Calculated properties

According to GGA-PBEsol, BiP6 (P-1) has a density of states within about 0.4 eV of the Fermi level of 0.400 states/eV per atom.
At the rev-vdW-DF2 level, Bi_Ti in HfZrTiN3 (P3m1) (1 in 4) shows a density of states within about 0.4 eV of the Fermi level of 0.373 states/eV per atom.
According to GGA-PBEsol, Sc substituting for Sr in Sr2TiNbO6 (I4/m) (1 in 6) has a density of states within about 0.4 eV of the Fermi level of 0.310 states/eV per atom.
At the optB88-vdW level, C_N in calcium subnitride (R-3m) (25% C) shows a density of states within about 0.4 eV of the Fermi level of 0.420 states/eV per atom.